First-principles data

Calculations on a (001)-oriented surface of Fe-Zn compound Fe4Zn3 (I4/mmm, No. 139) (10.0 Å thick film) with BEEF-vdW (remark: doubtful: it includes the strain energy of another functional's geometry) yield a surface energy γ of 0.86 J/m2. Calculations on Ca8BiAs3O2 (Amm2, No. 38) with DFT (r2SCAN) yield a theoretical E_g of 1.54 eV. With DFT-PBEsol, we obtain for the (010) surface of Tl5Cl3Br2 (C2/m) (4.4 Å film) an ionisation energy of 5.55 eV. Calculations on a (11-20)-oriented surface of In3Ga2As2Sb3 (R3m, No. 160) (6.6 Å thick film) with DFT-PBEsol yield an ionisation energy of 4.72 eV. With rVV10, we obtain for a sheet of PbMnBr4 (P2/m) (2 layers) a maximum site-projected spin moment of 4.527 Bohr magnetons. With DFT (r2SCAN), we obtain for a (001)-oriented surface of Mg-Pd-Au compound Mg8PdAu2 (Immm, No. 71) (6.2 Å thick film) (remark: doubtful) a density of states within about 0.2 eV of the Fermi energy of 0.369 states/eV per atom. Calculations on Li at the Nb position in A15 Nb3Rh (1 of 24 replaced) with r2SCAN+rVV10 yield a density of states within about 0.4 eV of the Fermi energy of 0.759 states/eV per atom. With WC, we obtain for a (110)-oriented surface of Zr-Pd-Ga compound Zr2PdGa (P4/mmm, No. 123) (10.7 Å thick film) (remark: doubtful: it includes the strain energy of another functional's geometry) a surface energy γ of 1.70 J/m2. Calculations on the barium copper germanide BaCu2Ge (C2/m, No. 12) with DFT (r2SCAN) yield a unit-cell edge length a of 7.358 Å, a lattice constant b of 4.247 Å, a c of 6.150 Å, a ρ_calc of 6.352 g cm⁻³, a mean nearest-neighbour distance of 2.650 Å and an average distance d_avg from Ge to the 6 nearest atoms of 2.477 Å. With DFT (r2SCAN), we obtain for a neutral In antisite on the Ga site (site 4 of 5) in indium gallium aluminum phosphide InGa5Al2P8 (Pm, No. 6) (32-site supercell, all Δμ = 0 relative to the elemental phases) an E_form of 0.52 eV. With hybrid DFT (HSE06), we obtain for La2OS2 (Ibam, No. 72) a theoretical maximum gap around the Fermi energy of 1.948 eV and a theoretical gap between the highest occupied and lowest unoccupied levels of 1.948 eV. With HSE12, we obtain for the lanthanum scandium bismuth oxide LaScBi2O6 (R3, No. 146) a theoretical maximum gap around the Fermi energy of 4.670 eV and a theoretical gap between the highest occupied and lowest unoccupied levels of 4.670 eV. With DFT (r2SCAN), we obtain for a neutral Se antisite on the S site (site 1 of 2) in Cd8S3Se3Te2 (Pm, No. 6) (supercell of 32 atoms) an average outward movement of the atoms coordinating the defect site of 0.086 Å and a max. displacement of host atoms of 0.091 Å. With DFT (r2SCAN), we obtain for the (100) surface of YNiSiN (P4/nmm) (9.0 Å film) a mean nearest-neighbour distance of 2.003 Å, a vertical distance between the film's topmost and bottommost nuclei of 7.591 Å and a minimum interatomic distance of 1.730 Å. Calculations on CrCo2Ga (Fm-3m) with DFT (r2SCAN) yield a density of states within about 0.4 eV of the Fermi energy of 0.820 states/eV per atom, a degree of spin polarisation around E_F of 57.10 % and a maximum site-projected spin moment of 1.699 Bohr magnetons. Calculations on a (10-10)-oriented surface of lanthanum copper phosphide La2Cu6P3 (P-62m, No. 189) (12.4 Å thick film) with DFT (r2SCAN) (remark: doubtful) yield a density of states within about 0.2 eV of the Fermi energy of 0.353 states/eV per atom.